DFT results

r2SCAN run on ordered Na₀.₅Li₀.₅VS₂ in P3̄m1, #164 finished: θ_D from elastic constants = 544.6 K
HSE06 run on HgCd2SSe2 in Imm2 finished: θ_D from elastic constants = 184.3 K
PBEsol run on CdMg4S3Te2 in Imm2 finished: θ_D from elastic constants = 227.6 K
PBEsol run on Ca₂N₂Ni in C2/m, #12 finished: θ_D from elastic constants = 440.5 K
PBEsol run on HfMo₅ in Cmmm, #65, with the lattice vectors of VMo₅ finished: θ_D from elastic constants = 442.0 K
r2SCAN run on Ba₅Bi₂OTe in P4/mmm, #123 finished: θ_D from elastic constants = 177.0 K
PBEsol run on ordered CdS₀.₂Te₀.₈ in Imm2, #44 finished: θ_D from elastic constants = 168.6 K
PBEsol run on KTlZn2P2 in P-3m1 finished: θ_D from elastic constants = 269.2 K